DFT results

Task: estimate the scalar-relativistic Hartree-Fock result for an isolated neutral Cs–Pt atom pair (lowest state found, E(AB) − E(A) − E(B)) (remark: not checked against measurements; lacks spin-orbit coupling, which matters here).
Answer: interaction energy (1.2 Å apart) 143.1 eV, interaction energy (1.3 Å apart) 91.71 eV, interaction energy (1.4 Å apart) 59.00 eV, interaction energy (1.5 Å apart) 37.90 eV, interaction energy (1.6 Å apart) 24.16 eV and interaction energy (1.8 Å apart) 9.401 eV

Task: estimate the scalar-relativistic ωB97M-V result for an isolated neutral Pd–I atom pair (lowest state found, E(AB) − E(A) − E(B)) (remark: not checked against measurements).
Answer: interaction energy (1.4 Å apart) 45.62 eV, interaction energy (1.5 Å apart) 28.69 eV, interaction energy (1.6 Å apart) 17.70 eV, interaction energy (1.8 Å apart) 5.820 eV, interaction energy (2 Å apart) 0.803 eV and interaction energy (2.2 Å apart) -1.180 eV

Q: What does scalar-relativistic r2SCAN give for an isolated neutral He–Na atom pair (lowest state found, E(AB) − E(A) − E(B)) (remark: not checked against measurements)?
A: The interaction energy (0.25 Å apart) is 360.1 eV, the interaction energy (0.3 Å apart) is 243.4 eV, the interaction energy (0.35 Å apart) is 173.6 eV, the interaction energy (0.4 Å apart) is 130.1 eV, the interaction energy (0.45 Å apart) is 101.8 eV and the interaction energy (0.5 Å apart) is 82.29 eV.

Task: estimate the scalar-relativistic ωB97M-V result for an isolated neutral Mg–Ar atom pair (lowest state found, E(AB) − E(A) − E(B)) (remark: not checked against measurements).
Answer: interaction energy (0.4 Å apart) 1056.1 eV, interaction energy (0.45 Å apart) 785.8 eV, interaction energy (0.5 Å apart) 580.5 eV, interaction energy (0.6 Å apart) 333.2 eV, interaction energy (0.7 Å apart) 205.7 eV and interaction energy (0.8 Å apart) 135.9 eV

Task: estimate the scalar-relativistic MP2 result for an isolated neutral Y–Ag atom pair (lowest state found, E(AB) − E(A) − E(B)) (remark: not checked against measurements).
Answer: interaction energy (1.5 Å apart) 21.95 eV, interaction energy (1.6 Å apart) 14.11 eV, interaction energy (1.8 Å apart) 5.467 eV, interaction energy (2 Å apart) 1.358 eV, interaction energy (2.2 Å apart) -0.616 eV and interaction energy (2.4 Å apart) -1.520 eV

Task: estimate the scalar-relativistic CCSD(T) result for an isolated neutral Cu–Y atom pair (lowest state found, E(AB) − E(A) − E(B)) (remark: not checked against measurements; less sure, as one determinant describes the pair poorly).
Answer: interaction energy (1.5 Å apart) 11.28 eV and interaction energy (1.6 Å apart) 7.081 eV

Task: estimate the scalar-relativistic CCSD(T) result for an isolated neutral Si–Zr atom pair (lowest state found, E(AB) − E(A) − E(B)) (remark: not checked against measurements).
Answer: interaction energy (1.2 Å apart) 46.56 eV, interaction energy (1.3 Å apart) 29.79 eV, interaction energy (1.4 Å apart) 18.84 eV, interaction energy (1.5 Å apart) 11.56 eV, interaction energy (1.6 Å apart) 6.754 eV and interaction energy (1.8 Å apart) 0.969 eV

Task: estimate the scalar-relativistic CCSD(T) result for an isolated neutral La–La atom pair (lowest state found, E(AB) − E(A) − E(B)) (remark: not checked against measurements; less sure, as one determinant describes the pair poorly).
Answer: interaction energy (1.3 Å apart) 118.9 eV